Computed values

With r2SCAN, we obtain for orthorhombic mercuric sulfate (HgSO₄) (Pmn2₁, orthorhombic) an energy separation between the two highest valence bands of 0.00 eV.